Simulation summary

Crystal, Symmetry, System, Theory, Remark, Result
Mn3AsCl2Br, Pm, -1.5% biaxial strain in the (010) plane, PBEsol, -, electronic density of states near the Fermi level (within about 0.2 eV) 0.642 states/eV per atom; near-EF spin polarization -87.45 %; maximum site-projected spin moment 4.299 μB
Ca2SnS2Se2, I4/mmm, -, PET-OMat-S (machine-learned potential), -, heat of formation -1.0 eV per atom
Ag₂AuTe₂, C2/m, -, HSE06, -, theoretical bandgap energy 0.0 eV
Nb2MoO8, Cmm2, on the lattice of V2MoO8, PBEsol, -, electron band mass 0.75 mₑ
hexagonal Li₃Sb, P6₃/mmc, "(0001) biaxial strain, ε = +1.2%", optB88-vdW, -, E_strained − E_unstrained 1.591 meV/atom; avg. in-plane stress (+ = tension) 0.977 GPa
C₁₈H₁₆S₂, P2₁/c, -, TASK, -, theoretical bandgap energy 3.2 eV
ordered Al₀.₇₅Ga₀.₂₅PS₃Se, P1, -, PBEsol, -, electron band mass 0.70 mₑ
Ba3RuFe2S9, P-3m1, -, HSE06, doubtful, heat of formation -1.0 eV per atom
Ag₃Au₂, I4/mmm, -, r²SCAN, -, cell volume per atom 17 Å³ per atom
AlLiO₂, P6₃/mmc, -, HSE06, -, theoretical minimum direct band gap 5.654 eV; directionally averaged hole effective mass (harmonic mean) 1.251 mₑ
SnPdAg₂, P3m1, -, PBEsol, doubtful, average electron speed at the Fermi level 7.850 10⁵ m/s
ordered ZrPtTe₁.₅Se₂.₅, Pm, under uniaxial strain of +0.8% in the [010] direction, BEEF-vdW, -, cell volume per atom 28 Å³ per atom